Simulation summary

compound; symmetry; system; method; remark; result
AuCa4Mg; #216; -; r2SCAN+D3(BJ)-ATM+SOC; -; density of states within about 0.4 eV of the Fermi level 0.842 states/eV per atom
AsCoMg(110) surface; #62; 8.4 Å slab; PBEsol; -; "density of states within about 0.2 eV of the Fermi level 0.711 states/eV per atom; spin polarisation near the Fermi level -20.59 %; largest spin moment on one atom 0.918 μB"
Pd7Si2Sr3; #12; substitutional Bi impurity at the Si site (Bi_Si), 1/6 substitution; r2SCAN; -; substitution energy 2.0 eV
AuCa2Ge2(010) surface; #12; 6.6 Å slab; optB88-vdW; -; density of states within about 0.2 eV of the Fermi level 0.547 states/eV per atom
AgCu3Al6; P3m1; -; r2SCAN; -; density of states within about 0.4 eV of the Fermi level 0.250 states/eV per atom
ordered K0.75Rb0.25Cl2F; #139; -; PBEsol; doubtful; hole mass (harmonic mean over directions) 2.120 m_e
Ir5Mo2Pt; #38; substitutional Ti impurity at the Mo site (Ti_Mo) (site 2 of 2), 1/8 substitution; r2SCAN; -; substitution energy -2.2 eV
Mo4Ta2Ti5W; #139; -; MACE-MPA-0 (machine-learned potential); -; elastic Debye temperature 233.3 K
Sr2CaPd4Sb3; C222; -; r2SCAN; -; "lattice constant a 6.535 Å; lattice constant b 6.541 Å; lattice constant c 11.19 Å"
HfS2TaTe2; #156; neutral vacant Te site (Va_Te) (next to 3 Ta), 24-atom cell, chemical potentials of the pure elements; HSE06+D3(BJ); doubtful: it includes the strain energy of another functional's geometry; formation energy 1.9 eV
Ir2MoTi3(100) surface; #65; 10.9 Å slab; PBEsol; -; work function 4.7 eV
Co2H3Mo2NaO10; #12; substitutional N impurity at the O site (N_O) (next to 1 Mo), 1/20 substitution; PBEsol; -; "net spin moment of the cell 13 μB; largest spin moment on one atom 2.607 μB"